Computed values

Compound, Symmetry, Case, Method, Remark, Surface energy [J/m²]
WTi (110), "Cmme, no. 67", 5.1 Å thick, EAM (force field), -, 2.15
Cd2Zn3S5, C2, "(100) surface, 4.4 Å film", PBEsol+D3(BJ), doubtful: it includes the strain energy of another functional's geometry, 1.06
Cr₂W₃ (001), "P4/mmm, no. 123", 7.6 Å thick, DFT (PBEsol), -, 4.21
YScGe2, Pmc21, "(010) surface, 5.6 Å film", HSE12, doubtful: it includes the strain energy of another functional's geometry, 1.51
WGe2, Pnma, "(001) surface, 4.3 Å film", DFT (PBEsol), -, 1.96
Pb2SSe, Fmmm, "(100) surface, 10.6 Å film", LDA+SOC, doubtful: it includes the strain energy of another functional's geometry, 0.60
Al₃Cu₂PtZr₃ (10-10), "P-62m, no. 189", 17.0 Å thick, r²SCAN+SOC, doubtful: it includes the strain energy of another functional's geometry, 2.21
RuNiCuAl2, I4mm, "(110) surface, 8.4 Å film", hybrid DFT (HSE06), doubtful: it includes the strain energy of another functional's geometry, 1.99
Zn₂IrTa (100), "I-4m2, no. 119", 10.4 Å thick, vdW-DF-C09, doubtful: it includes the strain energy of another functional's geometry, 2.77
KLiTlSb, R3m, "(11-20) surface, 9.4 Å film", DFT-LDA, doubtful: it includes the strain energy of another functional's geometry, 0.42
PdBaAs (11-20), "P-6m2, no. 187", 8.6 Å thick, rev-vdW-DF2, -, 0.91
ZnTi₅Sb₂ (101), "I4/mcm, no. 140", 6.9 Å thick, PET-OMAD-S (machine-learned potential), -, 1.66